Compound; Symmetry; Case; Method; Remark; Result
second transition state (TS2) on the pathway in which OH⁻ attacks Si(OH)3-OSiH3 (a cluster representing SiO2) in water and breaks its Si–O bond; -; "4 further explicit waters, etchant at 1 mol/L, associative path; at this point: Si-O breaks"; ωB97M-V/SMD//B3LYP-D4; -; "Si–O(leaving group) Wiberg bond index 0.26; IAO partial charge of the central Si 1.88 e; IAO-derived partial atomic charge on the O being displaced -1.03 e"
V_O in a-In-Ga-Zn-O (In:Ga:Zn = 1:4:1); -; 174-atom sample no. 5; DD-PBE0 + transition-state theory with r2SCAN prefactors; "a learned potential made the glass; not checked against measurements; the highest saddle's energy is only estimated"; "log10 defect diffusivity (cm²/s), 100 °C, EF at conduction band minimum, trapping at q = 0 -40.3; log10 defect diffusivity (cm²/s), 200 °C, EF at conduction band minimum, trapping at q = 0 -31.8; log10 defect diffusivity (cm²/s), 300 °C, EF at conduction band minimum, trapping at q = 0 -26.3; log10 defect diffusivity (cm²/s), 400 °C, EF at conduction band minimum, trapping at q = 0 -22.4"
titanium nitride; Fm-3m, cubic; V_N–H complex, H next to 6 Ti; r²SCAN; -; "H Bader charge -0.85 e; V_Bader(H) 7.1 Å^3"
amorphous form of InGaZnO4; -; "O atom (bonded to 4 In; 3.09 Å from the defect) at interstitial H (charge +1; as a hydroxyl; nearest metals In at 2.4 Å, In at 2.7 Å, Zn at 2.8 Å, Ga at 2.8 Å and In at 2.9 Å)"; HSE06 on r2SCAN geometries; "such values missed their lab check; a learned potential made the glass"; NQCC C_Q for ¹⁷O 2.70 MHz
tantalum nitride; Fm-3m, cubic; random vacancies on the N sublattice, 2.9 per 100 lattice sites, or 6% of the N sites; PBEsol; the perfect host distorts too; N(EF) 0.33 states/(eV atom)
Cp adsorbed on Mo(110) precovered with 11.4 O per nm²; -; 1.75 nm² cell; RPBE//rev-vdW-DF2; "the same calculation in rev-vdW-DF2 missed its lab check on clean surfaces; the layer has a lower arrangement that the search missed; the clean surface's cell may differ in width"; ΔE_ads relative to the clean surface (positive = weaker adsorption) 1.15 eV
amorphous indium gallium zinc oxide (In:Ga:Zn = 5:1:6 in atomic ratio) with interstitial hydrogen; -; 162-atom sample no. 3; r2SCAN + transition-state theory; "a learned potential made the glass; the activation energy is too high, to judge by measurements"; "Ea from an Arrhenius fit of the defect diffusivity over 100–400 °C, charge state +1 1.32 eV; log10 of the frequency factor D0 for diffusion in cm²/s, charge +1, 100–400 °C -1.0"
AlCl4 adsorbed on Al-terminated γ-TiAl(110); -; -; optB88-vdW//rev-vdW-DF2; the same calculation in rev-vdW-DF2 missed its lab check; formation energy relative to Al(s), HCl(g) and H2(g) -6.42 eV
near-interface Ga dangling bond backed by three N, Al2SiO5 on GaN(0001); -; 0.9 Å into the GaN from interface 1, the Ga face, (0001), of GaN against Al2SiO5, total charge 0, reaction: Ga• + H2 → Ga-H + H; r²SCAN; "one path at one site in one model; the end was held apart, and is no minimum; the released atom ends up bonded, not free; not checked against measurements"; "activation energy of the reverse reaction 0.19 eV; reaction energy 0.43 eV"
pristine monoclinic HfO2(001); -; "surface Hf atom (bonded to 6 O; 0.9 Å below the adsorbate-free surface's top heavy atom) beside reacted H2S (split into SH (on Hf) and H (on O)), coverage 0.95 per nm²"; HSE06 ΔSCF on r2SCAN+rVV10 geometries; "its lab check passed, but had no case like this; the surface is metastable, as it has a lower form; its calibration, in a metal, may not carry over; other products may be lower; less sure for a transition metal in a compound"; binding energy Eb of the hafnium 4f7/2 level with respect to the vacuum level of the surface without adsorbates (calibrated to one measured line) 22.16 eV
amorphous Al2SiO5 network; -; reaction Si-O + HF → Si-F + H-O of one molecule with one Si-O bond, at one 1.57 Å bond picked for a low transition state, with the attacked Si bonded to 4 O, and the leaving O to 1 Si and 1 Al at an angle of 121° to the bond; rev-vdW-DF2 on r2SCAN+rVV10 geometries; "not checked against measurements; a learned potential made the glass; other bonds change too; the search is unsure in glasses with a metal"; pre-reactive complex energy relative to the separated reactants (free molecule and empty glass) -0.17 eV
adsorbate-free Cu(111); -; "Cl atom (in CCl2; bonded to C, and to Cu of the surface; one of 2 alike) of reacted CCl4 (split into CCl2 (on Cu) and 2 × Cl (on Cu)), coverage 1.14 per nm²"; RPBE ΔSCF on r2SCAN+rVV10 geometries; "its lab check passed, but had no case like this; other products may be lower"; Cl 2p3/2 core-electron binding energy (CEBE) from EF on a scale anchored to one measured line 199.66 eV
perovskite SrTiO3 with 1 Hf for Ti in 4 formula units; -; (001) film at -3% biaxial strain, space group P4, pseudocubic axes a ≤ b; LDA; "not checked against measurements; for one orientation of the dopants; omits the quantum motion that keeps real SrTiO3 non-polar; includes local shifts around the defects"; "site-averaged Ti polar displacement δa 0.000 angstrom; mean polar off-centring of titanium along the b axis 0.000 angstrom; mean polar off-centring of titanium along the c axis 0.106 angstrom"
RuCl4/AlCl3/H2 thermal ALD of RuAl (dosed in that order) on Al-terminated RuAl(100); -; doses: 10 Pa for 2 s then 100 Pa for 10 s then 100 Pa for 10 s, with 5 s purges; a mean-field microkinetic model on RPBE//rev-vdW-DF2 (worse than guessing on published processes); "this model missed its lab check; growth from the precursor alone may be false; unlimited, CVD-like growth from an endless supply of gas, off the film's composition"; "net GPC (Al, 400 °C) 0.00 atoms/nm²; net GPC (Ru, 400 °C) 0.18 atoms/nm²"
indium gallium oxide (amorphous, 1 In per 2 Ga); -; "O atom (bonded to 1 In and 2 Ga; 2.65 Å from the defect) at an O vacancy holding one H (charge -1; as H on metal; the missing O was bonded to 2 In and 2 Ga; nearest metals Ga at 1.9 Å, Ga at 2.4 Å, In at 2.5 Å, In at 2.6 Å and In at 2.7 Å)"; HSE06 on r2SCAN geometries; "such values missed their lab check; a learned potential made the glass; metals trap two of the electrons, and in HSE06 such forms are almost never as stable as charge +1"; NQCC C_Q for ¹⁷O 5.76 MHz
ordered Hf0.5Zr0.5O2; Pc, monoclinic; pair made of substitutional Mg on the Hf site and substitutional N on the O site, polar orthorhombic phase, Hf and Zr in alternate (001) planes, charge +3, on the O site with 2 Hf at 2.04 to 2.13 Å and 1 Zr at 2.17 Å, atom: O with 1 N at 1.27 Å, 1 Mg at 2.16 Å and 1 Zr at 2.43 Å, 1.3 Å from the defect; HSE06 ΔSCF on r2SCAN geometries; such values missed their lab check; "O 1s BE shift referenced to the same crystallographic site in the pristine host 4.75 eV; O 1s binding energy minus its site-averaged value in the defect-free lattice 4.51 eV"